DFT results

Formula	Space group	Theory	Formation enthalpy [eV atom⁻¹]
AgTaMoS4	Pmma	r2SCAN+rVV10	-0.9
Sr4Mg2WTeO12	P-1	r2SCAN+rVV10	-2.9